| Compound | Space group | System | Functional | Distance from Cu to O (the nearest O among the neighbors of Cu and of its starting site) [Å] | Stretching force constant between Cu and O (the nearest O among the neighbors of Cu and of its starting site) [eV/Å²] | Distance from Cu to O (the 2nd nearest O among the neighbors of Cu and of its starting site) [Å] | Stretching force constant between Cu and O (the 2nd nearest O among the neighbors of Cu and of its starting site) [eV/Å²] | Distance from Cu to O (the 3rd nearest O among the neighbors of Cu and of its starting site) [Å] | Stretching force constant between Cu and O (the 3rd nearest O among the neighbors of Cu and of its starting site) [eV/Å²] |
|---|---|---|---|---|---|---|---|---|---|
| monoclinic hafnia | P2_1/c | copper-on-hafnium substitution (CuHf), defect charge -2, 1 unpaired spin, with off-site relaxation of Cu | r²SCAN | 1.90 | 7.5 | 1.92 | 6.4 | 1.95 | 5.4 |